Calculated properties

According to r2SCAN meta-GGA, BaC2O6Rb2 in R-3m has a volume of 17.2 Å³ per atom.
According to r2SCAN+rVV10, CuLaMgTe3 in P2_1/m has a volume of 27.9 Å³ per atom.
At the r2SCAN+U level, F8NpPbTl2 in I-4m2 shows a volume of 18.0 Å³ per atom.
At the r2SCAN+U level, CrF3 in Pm-3m shows a volume of 13.8 Å³ per atom.